First-principles data

PBE+D3 run on PbBaCs2Br6 (space group #123) finished: effective mass of electrons = 0.29 m_0
r²SCAN+D4 run on ordered InSe0.5S0.5 (space group #187) (remark: doubtful: it includes the strain energy of another functional's geometry) finished: ΔEf = -0.70 eV atom⁻¹
SevenNet-0 (machine-learned potential) run on Ta2O5 (space group Pmmn), -1.5% uniaxial strain along [001], other dimensions held finished: elastic strain energy = 5.790 meV per atom, axial stress under uniaxial loading (tensile positive) = -9.730 GPa
PET-MAD-S 1.6 (machine-learned potential) run on ScBa6Mg (space group #187) (remark: without LO-TO splitting) finished: highest phonon wavenumber at q = 0 (without LO–TO splitting) = 116 1/cm
DFT (r2SCAN) run on CrFeAg2F7 (space group #74) finished: total magnetic moment per atom = 0.64 μB per atom
DFT (r2SCAN) run on ordered Ga0.5Al0.5N (space group #156) finished: volume per atom = 10.9 A^3/atom
DFT (r2SCAN) run on MoTiC (space group #160) finished: ΔEf = -0.48 eV atom⁻¹
PET-OMat-S (machine-learned potential) run on ordered CoGe0.25Si0.75 (space group #146) finished: ΔEf = -0.49 eV atom⁻¹